Crystal	Symmetry	System	Theory	Remark	Result
product complex of the gas-phase ligand exchange Ni(CH2CHCH2)Cp + SiH2Cl2 → NiHCp + SiHCl2CH2CHCH2	-	multiplicity: singlet	ωB97M-V//ωB97X-D3(BJ)	not checked against measurements	ΔH(298 K) relative to separated reactants -38.7 kJ/mol
gaseous POF2	-	name: difluorooxophosphorus	ωB97M-V without VV10//ωB97X-D3(BJ)	not checked against measurements	isotropic static electronic polarizability 4.20 Å³
reaction of IrCl(CO)3 with N2H4 to form Ir(NH2NH)(CO)3 and HCl in the gas phase	-	-	collision-limit rate theory on ωB97M-V//ωB97X-D3(BJ)	this method missed its lab check on rates; no saddle was found, and the real rate may be far lower	upper bound on log10(k_∞/cm³ molecule⁻¹ s⁻¹) at 100 °C -21.9; upper bound on log10(k_∞/cm³ molecule⁻¹ s⁻¹) at 200 °C -19.4; upper bound on log10(k_∞/cm³ molecule⁻¹ s⁻¹) at 300 °C -17.7; upper bound on log10(k_∞/cm³ molecule⁻¹ s⁻¹) at 400 °C -16.4
3C-SiC	F-43m	O on C's site next to a vacancy of C, 3C polytype, charge +1, spin 1/2, about Cs symmetry, nucleus: Si with 3 C at 1.87 to 1.91 Å and 1 Si at 2.63 Å, with the most spin, mean of 2 alike	HSE06	the isotropic part lacks core polarization	²⁹Si Fermi contact term -218 MHz; axial spin-dipolar term b of the ²⁹Si A-tensor (A∥ = a_iso + 2b) -29.7 MHz